Calculated properties

Q: What does PBEsol give for Sc<sub>2</sub>Zn<sub>3</sub>Al (No. 8)?
A: The longitudinal speed of sound in a polycrystal is 5.481 km/s, the transverse speed of sound in a polycrystal is 3.137 km/s and the elastic Debye temperature is 403.0 K.